{"formula": "Cu self-adatom at a close-packed step on Cu(100), Mg impurities filling alternate edge positions", "xc": "GGA-PBEsol", "remark": "the same calculation in r2SCAN+rVV10 missed its lab check on metal adatoms; the adatom is metastable, as it's lower once it enters or rearranges the surface; the added element's arrangement is assumed", "adsorption energy of the adatom attached to the step from the lower terrace, free-atom reference (negative = bound) [eV]": -3.934}
{"formula": "single Rh adatom at an W-substituted A-type step of Rh(111), with every second edge atom replaced by W", "xc": "RPBE", "remark": "the same calculation in r2SCAN+rVV10 missed its lab check on metal adatoms; the added element's arrangement is assumed", "adsorption energy of the adatom attached to the step from the lower terrace, free-atom reference (negative = bound) [eV]": -5.216}
{"formula": "single Ru adatom at a square-microfacet (A-type) step on Ru(0001) with Al occupying every third site along its edge", "xc": "RPBE", "remark": "the same calculation in r2SCAN+rVV10 missed its lab check on metal adatoms; the added element's arrangement is assumed", "adsorption energy of the adatom attached to the step from the lower terrace, free-atom reference (negative = bound) [eV]": -5.702}